When an O atom (bonded to 2 In and 1 Ga; 2.74 Å from the defect) at an O vacancy (charge 0; the missing O was bonded to 2 In and 1 Ga; nearest metals Ga at 1.6 Å, In at 1.7 Å, In at 2.5 Å, In at 3.5 Å and In at 3.5 Å) in a-InGaZnO4 cooled at a rate of 270 × 10¹² K/s is calculated with LAK on r2SCAN geometries (remark: such values missed their lab check; a learned potential made the glass), the ¹⁷O quadrupole coupling constant (C_Q) is 3.17 MHz.